Calculated properties

- H-terminated Si(001)-(2×1) under +1.5% biaxial strain, neutral Ge atom on Si's site, 2.44 nm² simulation cell: RPBE//r²SCAN+rVV10 (remark: r2SCAN+rVV10 missed its lab check) ΔE(9→top), negative when favorable 0.08 eV, ΔE(9→2), negative when favorable -0.02 eV, layer-9-to-layer-3 segregation energy, inter-row position, negative values favour segregation -0.05 eV, segregation energy from the ninth to the third atomic layer (under a dimer row), negative if favourable 0.04 eV, ΔE(9→4) between dimer rows, negative when favorable -0.04 eV, segregation energy from the ninth to the fourth atomic layer (under a dimer row), negative if favourable 0.04 eV
- Si(001)-(2×1):H at −1.5% in-plane strain, neutral Sn atom on Si's site, computational cell spanning 2.29 nm^2: rev-vdW-DF2//r²SCAN+rVV10 (remark: r2SCAN+rVV10 missed its lab check) segregation energy from the ninth atomic layer to the top atomic layer (negative if favourable) -0.23 eV, segregation energy from the ninth atomic layer to the second atomic layer (negative if favourable) -0.19 eV, segregation energy from the ninth atomic layer to the third atomic layer (between the dimer rows) (negative if favourable) -0.25 eV, segregation energy from the ninth atomic layer to the third atomic layer (under a dimer row) (negative if favourable) 0.03 eV, segregation energy from the ninth atomic layer to the fourth atomic layer (between the dimer rows) (negative if favourable) -0.21 eV, segregation energy from the ninth atomic layer to the fourth atomic layer (under a dimer row) (negative if favourable) 0.13 eV
- H-terminated Si(001)-(2×1) under +3.0% biaxial strain, neutral Al atom on Si's site, 2.51 nm² simulation cell: RPBE//r²SCAN+rVV10 (remark: r2SCAN+rVV10 missed its lab check) ΔE(9→top), negative when favorable 0.13 eV, ΔE(9→2), negative when favorable 0.04 eV, layer-9-to-layer-3 segregation energy, inter-row position, negative values favour segregation -0.22 eV, segregation energy from the ninth to the third atomic layer (under a dimer row), negative if favourable 0.23 eV, ΔE(9→4) between dimer rows, negative when favorable -0.12 eV, segregation energy from the ninth to the fourth atomic layer (under a dimer row), negative if favourable 0.17 eV
- Cl-covered Si(001)-2×1, neutral C atom on Si's site, 2.36 nm² cell: ωB97M-V//r²SCAN+rVV10 (remark: r2SCAN+rVV10 missed its lab check) ΔE(9→top), negative when favorable 0.87 eV, ΔE(9→2), negative when favorable -0.54 eV, layer-9-to-layer-3 segregation energy, inter-row position, negative values favour segregation 0.42 eV, segregation energy from the ninth to the third atomic layer (under a dimer row), negative if favourable -0.49 eV, ΔE(9→4) between dimer rows, negative when favorable 0.29 eV, segregation energy from the ninth to the fourth atomic layer (under a dimer row), negative if favourable -0.45 eV
- clean Si(001)-2x1, neutral N atom on Si's site, 2.36 nm² simulation cell: rev-vdW-DF2//r²SCAN+rVV10 (remark: r2SCAN+rVV10 missed its lab check; includes a rearrangement of the surface) ΔE(9→top), negative when favorable -2.18 eV, layer-9-to-layer-3 segregation energy, inter-row position, negative values favour segregation 0.07 eV, segregation energy from the ninth to the third atomic layer (under a dimer row), negative if favourable -1.41 eV, ΔE(9→4) between dimer rows, negative when favorable 0.03 eV, segregation energy from the ninth to the fourth atomic layer (under a dimer row), negative if favourable -1.41 eV, segregation energy to the 6th atomic layer from the 9th (negative = energetically favored) -0.11 eV
- Cl-covered Si(001)-2×1, neutral Sb atom on Si's site, 2.36 nm² cell: RPBE//r²SCAN+rVV10 (remark: r2SCAN+rVV10 missed its lab check) ΔE(9→top), negative when favorable 0.16 eV, ΔE(9→2), negative when favorable -0.03 eV, layer-9-to-layer-3 segregation energy, inter-row position, negative values favour segregation -0.04 eV, segregation energy from the ninth to the third atomic layer (under a dimer row), negative if favourable 0.08 eV, ΔE(9→4) between dimer rows, negative when favorable -0.09 eV, segregation energy from the ninth to the fourth atomic layer (under a dimer row), negative if favourable 0.09 eV
- Br-terminated Si(001)-(2×1), neutral P atom on Si's site, 2.36 nm² simulation cell: RPBE//r²SCAN+rVV10 (remark: r2SCAN+rVV10 missed its lab check) ΔE(9→top), negative when favorable 0.68 eV, ΔE(9→2), negative when favorable 0.00 eV, layer-9-to-layer-3 segregation energy, inter-row position, negative values favour segregation 0.20 eV, segregation energy from the ninth to the third atomic layer (under a dimer row), negative if favourable -0.04 eV, ΔE(9→4) between dimer rows, negative when favorable 0.11 eV, segregation energy from the ninth to the fourth atomic layer (under a dimer row), negative if favourable -0.09 eV
- biaxially strained (−1.5%) clean Si(001)-(2×1), neutral Ga atom on Si's site, 2.29 nm² simulation cell: r²SCAN+rVV10 (remark: this method missed its lab check; may include the trapping of the dopant's carrier) ΔE(9→top), negative when favorable -1.16 eV, ΔE(9→2), negative when favorable -0.51 eV, layer-9-to-layer-3 segregation energy, inter-row position, negative values favour segregation -0.34 eV, segregation energy from the ninth to the third atomic layer (under a dimer row), negative if favourable -0.59 eV, segregation energy to the 6th atomic layer from the 9th (negative = energetically favored) -0.03 eV
- Cl-terminated Si(001)-(2×1), neutral In atom on Si's site, 2.36 nm² simulation cell: r²SCAN+rVV10 (remark: this method missed its lab check) ΔE(9→top), negative when favorable -0.53 eV, ΔE(9→2), negative when favorable -0.17 eV, layer-9-to-layer-3 segregation energy, inter-row position, negative values favour segregation -0.33 eV, segregation energy from the ninth to the third atomic layer (under a dimer row), negative if favourable 0.05 eV, ΔE(9→4) between dimer rows, negative when favorable -0.25 eV, segregation energy from the ninth to the fourth atomic layer (under a dimer row), negative if favourable 0.15 eV
- H-terminated Si(001)-(2×1), neutral As atom on Si's site, 2.36 nm² simulation cell: HSE06-D3(BJ)//r²SCAN+rVV10 (remark: r2SCAN+rVV10 missed its lab check; its electronic state is in doubt) ΔE(9→top), negative when favorable 0.34 eV, ΔE(9→2), negative when favorable 0.00 eV, layer-9-to-layer-3 segregation energy, inter-row position, negative values favour segregation 0.14 eV, segregation energy from the ninth to the third atomic layer (under a dimer row), negative if favourable -0.07 eV, ΔE(9→4) between dimer rows, negative when favorable 0.09 eV, segregation energy from the ninth to the fourth atomic layer (under a dimer row), negative if favourable 0.00 eV
- Cl-covered Ge(001)-2×1, neutral In atom on Ge's site, 1.28 nm² cell: rev-vdW-DF2//r²SCAN+rVV10 (remark: r2SCAN+rVV10 missed its lab check) ΔE(9→top), negative when favorable -0.55 eV, ΔE(9→2), negative when favorable -0.07 eV, layer-9-to-layer-3 segregation energy, inter-row position, negative values favour segregation -0.27 eV, segregation energy from the ninth to the third atomic layer (under a dimer row), negative if favourable 0.16 eV, ΔE(9→4) between dimer rows, negative when favorable -0.16 eV, segregation energy from the ninth to the fourth atomic layer (under a dimer row), negative if favourable 0.15 eV
- bare GaAs(001)-c(4×4)α, neutral Al atom on Ga's site, 1.28 nm² simulation cell: RPBE//r²SCAN+rVV10 (remark: r2SCAN+rVV10 missed its lab check) ΔE(9→top), negative when favorable 0.23 eV, segregation energy from the ninth atomic layer to the third atomic layer (negative if favourable) 0.04 eV, segregation energy from the ninth atomic layer to the fifth atomic layer (negative if favourable) 0.00 eV, segregation energy from the ninth atomic layer to the seventh atomic layer (negative if favourable) 0.00 eV
- H-terminated Ge(001)-(2×1), neutral C atom on Ge's site, 1.28 nm² simulation cell: r²SCAN+rVV10 (remark: this method missed its lab check) ΔE(9→top), negative when favorable -1.28 eV, ΔE(9→2), negative when favorable -0.35 eV, layer-9-to-layer-3 segregation energy, inter-row position, negative values favour segregation 0.50 eV, segregation energy from the ninth to the third atomic layer (under a dimer row), negative if favourable -0.54 eV, ΔE(9→4) between dimer rows, negative when favorable 0.33 eV, segregation energy from the ninth to the fourth atomic layer (under a dimer row), negative if favourable -0.37 eV
- Cl-terminated Si(001)-(2×1), neutral Bi atom on Si's site, 2.36 nm² simulation cell: r²SCAN+rVV10 (remark: this method missed its lab check) ΔE(9→top), negative when favorable -0.19 eV, ΔE(9→2), negative when favorable -0.27 eV, layer-9-to-layer-3 segregation energy, inter-row position, negative values favour segregation -0.17 eV, segregation energy from the ninth to the third atomic layer (under a dimer row), negative if favourable 0.02 eV, ΔE(9→4) between dimer rows, negative when favorable -0.20 eV, segregation energy from the ninth to the fourth atomic layer (under a dimer row), negative if favourable 0.12 eV
- H-terminated Si(001)-(2×1), neutral Te atom on Si's site, 2.36 nm² simulation cell: HSE06-D3(BJ)//r²SCAN+rVV10 (remark: r2SCAN+rVV10 missed its lab check) ΔE(9→top), negative when favorable -0.92 eV, ΔE(9→2), negative when favorable -0.39 eV, layer-9-to-layer-3 segregation energy, inter-row position, negative values favour segregation 0.01 eV, ΔE(9→4) between dimer rows, negative when favorable -0.05 eV, segregation energy to the 6th atomic layer from the 9th (negative = energetically favored) 0.00 eV
- biaxially strained (−3.0%) clean Ge(001)-(2×1), neutral P atom on Ge's site, 1.20 nm² simulation cell: rev-vdW-DF2//r²SCAN+rVV10 (remark: r2SCAN+rVV10 missed its lab check) ΔE(9→top), negative when favorable -1.12 eV, ΔE(9→2), negative when favorable -0.48 eV, layer-9-to-layer-3 segregation energy, inter-row position, negative values favour segregation -0.12 eV, segregation energy from the ninth to the third atomic layer (under a dimer row), negative if favourable -0.53 eV, ΔE(9→4) between dimer rows, negative when favorable -0.13 eV, segregation energy from the ninth to the fourth atomic layer (under a dimer row), negative if favourable -0.42 eV